Computed values

Task: estimate the r2SCAN+rVV10 result for Ca4SbI5 [C2/m].
Answer: electron density of states mass 0.74 m_e, effective density of conduction states at 300 K 1.6e+19 per cm³, distance to the next conduction band 0.56 eV, hole mass 0.78 m_e, hole density of states mass 1.7 m_e and effective density of valence states at 300 K 5.6e+19 per cm³

Q: What does r2SCAN give for K₂V₈O₂₁ [C2/m, #12]?
A: The electron density of states mass is 2.9 m_e, the effective density of conduction states at 300 K is 1.2e+20 per cm³, the distance to the next conduction band is 0.35 eV, the hole mass is 6.9 m_e, the hole density of states mass is 7.8 m_e and the effective density of valence states at 300 K is 5.5e+20 per cm³.

Q: What does r2SCAN+rVV10 give for RbNa₂CuS₂ [I4/mmm, #139]?
A: The electron density of states mass is 0.39 m_e, the effective density of conduction states at 300 K is 6.2e+18 per cm³, the distance to the next conduction band is 1.85 eV, the hole mass is 2.3 m_e, the hole density of states mass is 5.0 m_e and the effective density of valence states at 300 K is 2.8e+20 per cm³.

Q: What does r2SCAN+rVV10 give for Cs2CeSc2S6 [C2/m]?
A: The electron density of states mass is 35 m_e, the effective density of conduction states at 300 K is 5.3e+21 per cm³, the distance to the next conduction band is 0.15 eV, the hole mass is 1.4 m_e, the hole density of states mass is 2.9 m_e and the effective density of valence states at 300 K is 1.2e+20 per cm³.